DFT results

| Crystal | System | Method | Remark | Arrhenius parameter E_a for the rate constant from the adsorbed state at 400 °C [eV] | log10 of the pre-exponential factor for the reaction from the adsorbed state in s⁻¹ at 400 °C | log10 of the rate constant from the adsorbed state in s⁻¹ at 400 °C | log10(k_rev/s⁻¹) at 400 °C | log10 γ (γ = reaction probability per collision) at 400 °C |
|---|---|---|---|---|---|---|---|---|
| a-SiO2 with a surface OH coverage of 4.1 per nm² | reaction O-H* + MoOCl4 → O-MoOCl3* + HCl at a full inhibitor layer of (dimethylamino)trimethylsilane (bound by SiMe3(NMe2) + H* → SiC3H9* + C2H7N; 2.8 per nm²), supercell area 1.45 nm², p_gas = 10 Pa | transition-state theory on r2SCAN+rVV10 | not checked against measurements; one patch of a glass that a learned potential made; the slab has a lower form; with estimated vibrations | 2.10 | 11.7 | -4.0 | 3.0 | -18.0 |